Formula  Space group  Functional  Mean atomic volume [Å^3/atom]
orthorhombic ordered Ba₁.₅Sr₀.₅ZrS₂Te₂  Amm2, #38  PBEsol  30.0
monoclinic Sr₄SnPbS₆  C2, #5  SevenNet-l3i5 (machine-learned potential)  27.5
orthorhombic Zr₂TiN  Immm, #71  PET-OMAD-S (machine-learned potential)  16.5
monoclinic BaMg₂AsBi  Cm, #8  PET-OMat-S (machine-learned potential)  31.3
Hf2Te3  P21/m  PBEsol  26.7
monoclinic Ti₅O  C2/c, #15  PBEsol  14.5
tetragonal Nb₅Se₂  I4/mmm, #139  rVV10  19.6
InGaAsSb  Pmm2  PBEsol  28.4